Simulation summary

trigonal K₂Sn₂AsSb(112̄0) surface in P3m1, 4.3 Å slab; PBE0@PBE; EA 1.95 eV
MoW2S3Te3, sheet; HSE (remark: doubtful); EA 4.55 eV
β-hafnium nitride iodide, 2D form, 2-layer-thick film; r²SCAN; EA 4.02 eV
zinc-blende SiGe(110) surface in F4̄3m, 7.9-Å-thick slab passivated with hydrogen; GGA-PBEsol; EA 3.41 eV
rhombohedral Ge₂Si₃C₃Sn₂(112̄0) surface in R3m, 3.6 Å slab; r²SCAN; EA 4.08 eV
Ca4PSbO in I4mm, (100) surface, 9.1 Å film; HSE06@PBE; EA 2.16 eV
β-silicon nitride(0001) surface, 4.4 Å slab; GGA-PBEsol; EA 4.64 eV; vs observed: Si3N4 (amorphous): electron affinity 2 eV
orthorhombic tantalum(V) nitride(001) surface, 10.2 Å slab; GGA-PBEsol; EA 3.59 eV